Computed values

When Ge1 Si3 in R3m, rhombohedral (-1.2% biaxial strain parallel to (0001)) is calculated with Tersoff (force field), the lowest q = 0 optical phonon frequency ν_opt (minus sign if imaginary) is 147.1 cm^-1.

We ran GGA-PBEsol on WMo in Cmme (-1.6% biaxial strain in the (001) plane) and found that its lowest q = 0 optical phonon frequency ν_opt (minus sign if imaginary) is 102.1 cm^-1.

When Mo1 S1 Te1 in R3m, rhombohedral ((0001) biaxial strain, ε_∥ = +3.6%, ε_⊥ = 0) is calculated with rev-vdW-DF2, the lowest q = 0 optical phonon frequency ν_opt (minus sign if imaginary) is 155.2 cm^-1.

When GaB2N2P in P3m1 (at 10 GPa) is calculated with LDA, the lowest q = 0 optical phonon frequency ν_opt (minus sign if imaginary) is 149.5 cm^-1.

We ran PBEsol+D3 on NaLuS2 (sodium lutetium sulfide) in R-3m, rhombohedral (under +3.6% shear between [1-100] and [11-20]) and found that its lowest q = 0 optical phonon frequency ν_opt (minus sign if imaginary) is 138.2 cm^-1.

We ran GGA-PBEsol on Mg3CdO4 in Pm-3m and found that its lowest q = 0 optical phonon frequency ν_opt (minus sign if imaginary) is 140.8 cm^-1, its average ε_∞ is 3.954, its static refractive index n(0) averaged over directions is 1.988 and its double refraction (n_e − n_o) is 0.000.

We ran MACE-MPA-0 (machine-learned potential) on cubic Li3Sb and found that its lowest q = 0 optical phonon frequency ν_opt (minus sign if imaginary) is 154.7 cm^-1.

We ran MACE-MPA-0 (machine-learned potential) on Hf4Zr3Sn intermetallic in Pmm2, orthorhombic and found that its lowest q = 0 optical phonon frequency ν_opt (minus sign if imaginary) is 44.27 cm^-1.

When NiCu2Al in Cmmm is calculated with EAM (force field) (remark: doubtful: it relaxed to a cell whose proportions differ from the given one's by over 8%), the lowest q = 0 optical phonon frequency ν_opt (minus sign if imaginary) is 67.59 cm^-1.

We ran PET-OMat-S (machine-learned potential) on B1 In1 Sb2 in P3m1, trigonal and found that its lowest q = 0 optical phonon frequency ν_opt (minus sign if imaginary) is 38.56 cm^-1.

When InGa3N4 in Pm (-1% uniaxial strain along [010]) is calculated with GGA-PBE, the lowest q = 0 optical phonon frequency ν_opt (minus sign if imaginary) is 101.1 cm^-1.

We ran PET-MAD-S 1.6 (machine-learned potential) on P1 Sb1 Sc1 V1 in P63mc, hexagonal and found that its lowest q = 0 optical phonon frequency ν_opt (minus sign if imaginary) is 85.33 cm^-1.

When MgCuO2 in P-6m2 is calculated with GGA-PBEsol, the lowest q = 0 optical phonon frequency ν_opt (minus sign if imaginary) is 209.1 cm^-1.

When Br3 I3 Zr2 in Pm, monoclinic is calculated with PBE+D3(BJ), the lowest q = 0 optical phonon frequency ν_opt (minus sign if imaginary) is 43.19 cm^-1.

We ran SevenNet-l3i5+D3(BJ) (machine-learned potential) on Ge5 N8 Sn1 in R-3m, rhombohedral and found that its lowest q = 0 optical phonon frequency ν_opt (minus sign if imaginary) is 96.70 cm^-1.

We ran GFN1-xTB (tight binding) on 2H-SiC (-1% biaxial strain parallel to (11-20)) and found that its lowest q = 0 optical phonon frequency ν_opt (minus sign if imaginary) is 230.0 cm^-1.

When GaAlSb2 (gallium aluminum antimonide) in R3m, rhombohedral ((0001) biaxial strain, ε_∥ = +2%, ε_⊥ = 0) is calculated with GGA-PBEsol, the lowest q = 0 optical phonon frequency ν_opt (minus sign if imaginary) is 44.88 cm^-1.

When B1 N1 in P-6m2, hexagonal ((0001) biaxial strain, ε_∥ = -2.4%, ε_⊥ = 0) is calculated with LDA, the lowest q = 0 optical phonon frequency ν_opt (minus sign if imaginary) is 42.33 cm^-1.

We ran GGA-PBEsol on rock-salt InN in Fm-3m, cubic ((001) biaxial strain, ε_∥ = +2.4%, ε_⊥ = 0) and found that its lowest q = 0 optical phonon frequency ν_opt (minus sign if imaginary) is 187.7 cm^-1.

We ran LDA on a 2D sheet of HfZrSe4 (hafnium zirconium selenide) and found that its lowest q = 0 optical phonon frequency ν_opt (minus sign if imaginary) is 24.34 cm^-1.

When WMoO4 in Pnc2 is calculated with SevenNet-0 (machine-learned potential) (remark: doubtful: it relaxed to a cell whose proportions differ from the given one's by over 8%), the lowest q = 0 optical phonon frequency ν_opt (minus sign if imaginary) is 90.88 cm^-1.

We ran MACE-MPA-0 (machine-learned potential) on Sc3InN4 in Pm-3m (at 5 GPa) and found that its lowest q = 0 optical phonon frequency ν_opt (minus sign if imaginary) is 165.4 cm^-1.

We ran PBE+D3(BJ) on Ga3 In1 Se2 Te2 in P3m1, trigonal (uniaxial strain ∥ [0001]: +1%) and found that its lowest q = 0 optical phonon frequency ν_opt (minus sign if imaginary) is 18.60 cm^-1.

When zinc-blende GaP in F-43m, cubic ((110) biaxial strain, ε_∥ = +2%, ε_⊥ = 0) is calculated with GFN1-xTB (tight binding), the lowest q = 0 optical phonon frequency ν_opt (minus sign if imaginary) is 273.9 cm^-1.

We ran r²SCAN on MoSi2-type AlAu2 (constrained to the MnAu2 lattice) and found that its lowest q = 0 optical phonon frequency ν_opt (minus sign if imaginary) is 82.71 cm^-1.

We ran vdW-DF-cx on Ba2 Br2 O1 in Ibam, orthorhombic and found that its lowest q = 0 optical phonon frequency ν_opt (minus sign if imaginary) is 58.49 cm^-1.

When SnHgSeTe in Pmm2 is calculated with GGA-PBEsol, the lowest q = 0 optical phonon frequency ν_opt (minus sign if imaginary) is 31.90 cm^-1.

We ran PBE+D3 on rock-salt MgS (+3% biaxial strain parallel to (001)) and found that its lowest q = 0 optical phonon frequency ν_opt (minus sign if imaginary) is 166.4 cm^-1, its average ε_∞ is 5.421, its static refractive index n(0) averaged over directions is 2.328 and its double refraction (n_e − n_o) is -0.024. In the lab, unstrained MgS (Fm-3m) shows a refractive index of 2.268 (at 589 nm, 298 K). In the lab, unstrained MgS (rock salt, Fm-3m) shows an electronic permittivity of 5.1.

When ScCu2GaO4 in P-3m1 is calculated with GGA-PBE, the lowest q = 0 optical phonon frequency ν_opt (minus sign if imaginary) is 50.16 cm^-1, the average ε_∞ is 5.904 and the static refractive index n(0) averaged over directions is 2.430.

We ran MACE-MPA-0 (machine-learned potential) on SrCaPb2O6 in P4/mmm and found that its lowest q = 0 optical phonon frequency ν_opt (minus sign if imaginary) is -217.8 cm^-1.

We ran GGA-PBE on SnSi3 (tin silicide) in P3m1, trigonal and found that its lowest q = 0 optical phonon frequency ν_opt (minus sign if imaginary) is 67.47 cm^-1.

When BiVO4 in Cmmm (on the lattice of BiNbO4) is calculated with GGA-PBE, the lowest q = 0 optical phonon frequency ν_opt (minus sign if imaginary) is -470.6 cm^-1.